Calculated properties

Within PET-MAD-S 1.6 (machine-learned potential), orthorhombic hafnium oxide (HfO2) [Pca2_1] is found to have a total energy with respect to the P21/c structure of 21.95 meV atom⁻¹.
Within DFT-LDA, rhombohedral selenium (Se) [R-3] (remark: doubtful: it includes the strain energy of another functional's geometry) is found to have a total energy with respect to the P21/c structure of -25.28 meV atom⁻¹.
orthorhombic magnesium metasilicate (MgSiO3) [Pnma] was studied in DFT (PBE), where its total energy with respect to the P21/c structure equals 214.6 meV atom⁻¹.
trigonal bismuth oxide (Bi2O3) [P-3m1] was studied in DFT (PBEsol), where its total energy with respect to the P21/c structure equals 54.22 meV atom⁻¹.
rutile-type zirconia was studied in PET-OMat-S (machine-learned potential), where its total energy with respect to the P21/c structure equals 43.17 meV atom⁻¹.
tetragonal zirconium diselenide (ZrSe2) [I4_1/amd] was studied in MACE-MPA-0 (machine-learned potential) (remark: doubtful: it includes the strain energy of another functional's geometry), where its total energy with respect to the P21/c structure equals 20.06 meV atom⁻¹.
orthorhombic iron(III) tantalate (FeTaO4) [Cmm2] was studied in LDA+U (remark: not the ground state; doubtful: it includes the strain energy of another functional's geometry), where its total energy with respect to the P21/c structure equals -13.55 meV atom⁻¹.
NaSb [P63/mmc] (started as wurtzite) was studied in PET-OMat-S (machine-learned potential), where its total energy with respect to the P21/c structure equals 630.1 meV atom⁻¹.
rutile (titanium dioxide) was studied in vdW-DF-cx, where its total energy with respect to the P21/c structure equals 0.23 meV atom⁻¹.
Within rSCAN, cubic tungsten trioxide (remark: doubtful: it includes the strain energy of another functional's geometry) is found to have a total energy with respect to the P21/c structure of 42.65 meV atom⁻¹.
rhombohedral sodium yttrium chloride (Na3YCl6) [R-3] was studied in SCAN (remark: doubtful: it includes the strain energy of another functional's geometry), where its total energy with respect to the P21/c structure equals 3.67 meV atom⁻¹.
LiMoP2O8 [P3] was studied in r2SCAN meta-GGA (remark: doubtful: it includes the strain energy of another functional's geometry), where its total energy with respect to the P21/c structure equals 48.78 meV atom⁻¹.
tetragonal silver telluride (Ag2Te) [I4/mmm] was studied in LDA (VWN) (remark: doubtful: it includes the strain energy of another functional's geometry), where its total energy with respect to the P21/c structure equals 89.71 meV atom⁻¹.
orthorhombic ZnGeN2 [Pna21] was studied in PBE+D3 (remark: doubtful: it includes the strain energy of another functional's geometry), where its total energy with respect to the P21/c structure equals -95.38 meV atom⁻¹.
Within LDA (VWN), tetragonal HZO (HfZrO4) [I4_1/a] (remark: doubtful: it includes the strain energy of another functional's geometry) is found to have a total energy with respect to the P21/c structure of -60.29 meV atom⁻¹.
Within DFT (PBEsol), K2NiF4-type Ca2GeO4 [I4/mmm] (remark: doubtful) is found to have a total energy with respect to the P21/c structure of 48.64 meV atom⁻¹.